DFT results

We ran r²SCAN+D3(BJ)-ATM on Mo substituting for Ti in antiferrodistortive SrTiO₃ (sublattice concentration 1/8) and found that its substitution energy is 4.25 eV.
When Co substituting for Rh in RhIn₂ in P4/mmm (sublattice concentration 1/8) is calculated with HSE06 (remark: doubtful: it includes the strain energy of another functional's geometry), the substitution energy is 2.10 eV.
We ran GGA-PBEsol on Li substituting for Ga in Cu₇GaSi₂ in I4/mmm (sublattice concentration 1/5) and found that its substitution energy is 0.22 eV.
When In substituting for Sn in Cu2ZnSnSSe3 in P1 (1 in 4) is calculated with r²SCAN, the substitution energy is -0.56 eV.
When Zn substituting for Al in Sc₂InAlN₄ in Cmmm (sublattice concentration 1/6) is calculated with MACE-MPA-0 (machine-learned potential), the substitution energy is 2.66 eV.
We ran GGA-PBEsol on Ag substituting for Mg in Mg₂Rh in I4/mcm (sublattice concentration 1/16) and found that its substitution energy is 0.92 eV.
We ran r²SCAN+SOC on Ta substituting for Zr in YZr₃N₄ in Pm3̄m (sublattice concentration 1/12) and found that its substitution energy is 2.13 eV.
We ran r²SCAN on S substituting for O (site 4 of 5) in ScAlTiO₅ in Cmc2₁ (sublattice concentration 1/30) and found that its substitution energy is 3.77 eV.
When As substituting for S (next to 1 Re and 2 W) in a sheet of TaWReS₆ (sublattice concentration 1/30) is calculated with r²SCAN+rVV10, the substitution energy is 2.10 eV.
We ran SevenNet-0 (machine-learned potential) on N substituting for O in MgLa₂NbO₆ in R3̄ (sublattice concentration 1/18) and found that its substitution energy is 2.06 eV.
When Ga substituting for Ge in hexagonal MnCoGe in P63/mmc (1 in 12) is calculated with GGA-PBEsol, the substitution energy is 0.10 eV.
When Ti substituting for Sc in CsCl-type ScCo (sublattice concentration 1/16) is calculated with AM05 (remark: doubtful: it includes the strain energy of another functional's geometry), the substitution energy is -0.15 eV.
When Re substituting for Al (next to 1 N) in Al₆C₃N₂ in R3̄m (sublattice concentration 1/24) is calculated with HSE06 (remark: doubtful: it includes the strain energy of another functional's geometry), the substitution energy is 4.34 eV.
We ran GGA-PBEsol on Fe substituting for Ni in Zr₃CoNiSi₃ in Amm2 (sublattice concentration 1/6) and found that its substitution energy is 0.43 eV.
When Zn substituting for Al (site 2 of 4) in Al₂TeSe in P3m1 (sublattice concentration 1/16) is calculated with PBEsol+D3(BJ) (remark: doubtful: it includes the strain energy of another functional's geometry), the substitution energy is 0.53 eV.
We ran HSE06 on Ge substituting for Ga (site 8 of 8) in Ga2AsSb in P1 (1 in 16) (remark: doubtful) and found that its substitution energy is 1.55 eV.
When Si substituting for In in InTe in Fm3̄m (sublattice concentration 1/16) is calculated with SOGGA, the substitution energy is 1.02 eV.
We ran r²SCAN+SOC on In substituting for Sn (next to 3 Ge and 1 Sn) in Sn₃Ge₃Si₂ in Pm (sublattice concentration 1/12) (remark: doubtful: it includes the strain energy of another functional's geometry) and found that its substitution energy is 0.22 eV.
We ran r²SCAN on Pb substituting for Zr in Hf₃Zr₂CN₄ in C2/m (sublattice concentration 1/6) and found that its substitution energy is 7.10 eV.
We ran r²SCAN+rVV10 on In substituting for Ge in Sr2Cu3Ga4Ge in P-4m2 (1 in 4) and found that its substitution energy is 0.00 eV.
When Y substituting for Sc in ScGaAlN₃ in Cmc2₁ (sublattice concentration 1/4) is calculated with r²SCAN+D3(BJ)-ATM, the substitution energy is 0.83 eV.
When Se substituting for S (4-fold site) in LaScNiS₃ in P2₁/m (sublattice concentration 1/12) is calculated with r²SCAN, the substitution energy is 0.46 eV.
When Bi substituting for Cd in chalcopyrite CdSnP₂ in I4̄2d (sublattice concentration 1/8) is calculated with PET-OMAD-S (machine-learned potential), the substitution energy is 1.43 eV.
We ran r²SCAN on As substituting for Si in Mn₂AlSi in P4/mmm (sublattice concentration 1/8) (remark: doubtful: it includes the strain energy of another functional's geometry) and found that its substitution energy is 1.34 eV.
We ran r²SCAN on Ga substituting for Zn in BaAg₂Zn₂ in I4/mmm (sublattice concentration 1/10) and found that its substitution energy is -0.27 eV.
We ran HSE06 on In substituting for Zn in Hg2Zn2SeTe3 in P-4m2 (1 in 8) (remark: doubtful: it includes the strain energy of another functional's geometry) and found that its substitution energy is 1.05 eV.
When Hf substituting for Lu in Sr2LuBiO6 in P21/c (1 in 4) is calculated with GGA-PBEsol, the substitution energy is -0.60 eV.
We ran rVV10 on N substituting for S (site 1 of 2) in Pt₂SSe₂Te in Cm (sublattice concentration 1/6) and found that its substitution energy is 3.57 eV.
We ran SevenNet-0 (machine-learned potential) on Mg substituting for Na in Na₂SnF₆ in P3̄1m (sublattice concentration 1/6) and found that its substitution energy is -0.70 eV.
We ran GGA-PBEsol on Pb substituting for Na in Na₂Ti₆O₁₃ in C2/m (sublattice concentration 1/4) (remark: doubtful) and found that its substitution energy is 2.34 eV.
When Sr substituting for Ca (site 3 of 3) in CaGeO₃ wollastonite in P1̄ (sublattice concentration 1/6) is calculated with GGA-PBEsol, the substitution energy is 0.17 eV.
We ran HSE06 on Si substituting for Ga (site 2 of 8) in Ga₈PAs₇ in Cm (sublattice concentration 1/16) (remark: doubtful) and found that its substitution energy is 1.82 eV.